Calculated properties

Hf10Ge7 (space group P-31m), neutral vacancy on the germanium sublattice (V_Ge) (12-fold site), cell size N_atoms = 34
functional: r²SCAN
mean outward shift of the defect site's first shell of neighbours: -0.005 Å
largest shift of a host atom: 0.125 Å

Y2GaSi2 (space group P4/mbm), Zn substituting for Ga, 1 in 6
functional: r²SCAN
substitution energy: 0.03 eV

Pt3RhIr3Fe2 (space group Cm)
functional: TM
remark: not the ground state
net moment: 0.70 μB/atom

Cu3SbS4 (space group Pmn21), Sc substituting for Cu (site 2 of 2), 1 in 12
functional: PET-OMat-S (machine-learned potential)
substitution energy: -2.87 eV